First-principles data

Q: What does ωB97X-D3(BJ) give for the transition state of the gas-phase reaction CoCp(CO) + Si(OOH)(OSiH3)3 → CoH(OOSi(OSiH3)3)Cp(CO) (singlet path; second reactant: a molecular model of a hydroperoxide; surface modeled: silica)?
A: The interatomic distance R(H-O) of the cleaving bond is 1.36 Å, the order of the breaking hydrogen-oxygen bond from Mayer analysis is 0.30, the length of the forming Co–H bond is 1.48 Å, the Mayer bond index for the forming Co-H bond is 0.59, the length of the forming Co–O bond is 1.94 Å and the Mayer bond index for the forming Co-O bond is 0.50.

Q: What does ωB97X-D3(BJ) give for the product complex of the gas-phase protolysis Ru(acac)2(CO)2 + HI → Ru(acac)I(CO)2 + Hacac (singlet; Hacac: acetylacetone (enol), acac: acetylacetonate)?
A: The H–O distance (bond formed in the reaction) is 1.00 Å and the Mayer bond order of the new H–O bond made by the reaction is 0.90.

Q: What does ωB97X-D3(BJ) give for the product complex of the gas-phase protolysis Hf(CH3O)4 + HCOOH → Hf(CH3O)3(HCOO) + CH3OH (singlet)?
A: The H–O distance (bond formed in the reaction) is 0.97 Å and the Mayer bond order of the new H–O bond made by the reaction is 0.91.

Q: What does ωB97X-D3(BJ) give for the gas-phase reaction MoOF4 + Si(OOH)(OSiH3)3 → Mo(OOSi(OSiH3)3)(OH)F4 (second reactant: a molecular model of a hydroperoxide; surface modeled: silica) (remark: the new group bends back onto the metal, which a surface may not allow)?
A: The H···O separation in the product after cleavage of this bond is 3.27 Å.

Task: estimate the ωB97X-D3(BJ) result for the gas-phase reaction MoCp2 + Si(OH)(NH2)3 → MoH(OSi(NH2)3)Cp2 (second reactant: a molecular model of a silanol on nitride; surface modeled: silicon nitride).
Answer: H···O separation in the product after cleavage of this bond 2.43 Å, BO_Mayer(H–O) of the broken bond in the product 0.00, length of the newly formed Mo–H bond in the product 1.65 Å, Mo–H Mayer bond order in the product (new bond) 0.82, length of the newly formed Mo–O bond in the product 2.05 Å and Mo–O Mayer bond order in the product (new bond) 0.65

Q: What does ωB97X-V give for the transition state of the gas-phase protolysis Ni(dmap)2 + CH3OH → Ni(CH3O)(dmap) + Hdmap (singlet path; Hdmap: 1-dimethylamino-2-propanol, dmap: 1-dimethylamino-2-propoxide) (remark: spin-contaminated)?
A: The length of the forming H–O bond is 1.14 Å and the Mayer bond index for the forming H-O bond is 0.58.

Q: What does ωB97X-D3(BJ) give for the gas-phase reaction Ru(dmbd)(CO)2 + C6H5OH → RuH(OC6H5)(dmbd)(CO)2 (second reactant: a molecular model of a phenolic hydroxyl; surface modeled: an oxidised carbon mask, or a resist; dmbd: 2,3-dimethylbutadiene)?
A: The H···O separation in the product after cleavage of this bond is 2.51 Å, the BO_Mayer(H–O) of the broken bond in the product is 0.00, the length of the newly formed Ru–H bond in the product is 1.57 Å, the Ru–H Mayer bond order in the product (new bond) is 0.87, the length of the newly formed Ru–O bond in the product is 2.07 Å and the Ru–O Mayer bond order in the product (new bond) is 0.47.

Task: estimate the ωB97X-D3(BJ) result for the transition state of the gas-phase silylation Cu(acac)2 + SiH2Cl2 → Cu(SiHCl2)(acac) + Hacac (doublet path; Hacac: acetylacetone (enol), acac: acetylacetonate).
Answer: length of the forming H–O bond 1.31 Å and Mayer bond index for the forming H-O bond 0.31